At the DFT-PBEsol level, tetragonal CaZnSiGeN₄ [I4̄] shows a static permittivity of 11.8.
According to DFT-PBEsol, tetragonal InAl₄PSb₄ [I4̄] (remark: doubtful) has a static permittivity of 14.2.
According to DFT-PBEsol, rhombohedral KScSeTe [R3m] has a static permittivity of 16.4.
At the DFT-PBEsol level, orthorhombic Mg₂Cd₂SeTe₃ [Amm2] (remark: doubtful) shows a static permittivity of 9.5.
According to DFT (r2SCAN), Ca3PbGe2O8 [C2] has a static permittivity of 15.3.
According to DFT (r2SCAN), dolomite-type CaB₂SnO₆ has a static permittivity of 8.5.
According to DFT-PBEsol, monoclinic BeCd₃SeTe₃ [Cm] (remark: doubtful) has a static permittivity of 11.1.
According to DFT-PBEsol, orthorhombic Cs₂PdSe₂ [Pbam] has a static permittivity of 10.7.
At the DFT (r2SCAN) level, Sn3Si3N8 [Cc] shows a static permittivity of 12.0.
According to DFT-PBEsol, Li2SeO4 [P4122] has a static permittivity of 10.1.
At the DFT-PBEsol level, rhombohedral Cd₃ZnS₃Te [R3m] (remark: doubtful) shows a static permittivity of 11.0.
According to DFT-PBEsol, monoclinic RbLiCuAs [P2₁/m] (remark: doubtful) has a static permittivity of 16.1.
At the DFT-PBEsol level, HfSn2SiO8 [Immm] shows a static permittivity of 25.1.
At the DFT-PBEsol level, orthorhombic K₂Rb₃AuO₂Te [Pmm2] shows a static permittivity of 8.4.
According to GAM, orthorhombic AgAlSeS [I2₁2₁2₁] has a static permittivity of 9.3.
According to DFT-PBEsol, monoclinic Sr₄Zn₂N₂AsP [Pm] (remark: doubtful) has a static permittivity of 19.1.
According to DFT-PBEsol, orthorhombic MgZnGa₂Al₂O₈ [Imm2] has a static permittivity of 9.6.
At the DFT-PBEsol level, CsSnBi [P63mc] (remark: doubtful) shows a static permittivity of 25.5.
At the DFT-PBEsol level, rhombohedral Mg₂Al₃GaO₈ [R3̄m] shows a static permittivity of 8.7.
According to DFT-PBEsol, rhombohedral Lu₈O₈H₇F [R3m] has a static permittivity of 14.7.
According to DFT (r2SCAN), Cd2Si2AsP3 [C2] has a static permittivity of 12.5.
According to DFT-PBEsol, monoclinic Na₃AgAu₂C₆ [C2/m] (remark: doubtful) has a static permittivity of 7.4.
According to DFT-PBEsol, tetragonal Cs₂SnCl₄I₂ [I4/mmm] (remark: doubtful) has a static permittivity of 8.1.
According to DFT-PBEsol, Al6As5N [P31m] (remark: doubtful) has a static permittivity of 12.7.